Al6P5As [P-4m2], at 2 GPa by DFT (PBEsol) (remark: without LO-TO splitting) -> top zone-centre optical mode 483 cm-1
orthorhombic Y2CuMn3Ge4 [Pmm2, No. 25] by DFT (PBE) -> magnetic moment 0.00 μB/atom